{"compound": "trigonal Hf4Mo2BN", "space_group": "P-3m1", "system": "at 4 GPa", "method": "PET-OMAD-S (machine-learned potential)", "volume [Å³ per atom]": 15.3}
{"compound": "cubic AlGa3P4", "space_group": "P-43m", "method": "PET-MAD-S 1.6 (machine-learned potential)", "volume [Å³ per atom]": 20.3}
{"compound": "tetragonal W3MoO12", "space_group": "P4", "system": "+1% uniaxial strain along [001]", "method": "SevenNet-0 (machine-learned potential)", "volume [Å³ per atom]": 14.5}
{"compound": "monoclinic GeSiN2O", "space_group": "P21", "system": "+2% uniaxial strain along [010]", "method": "PET-OMAD-S (machine-learned potential)", "volume [Å³ per atom]": 13.1}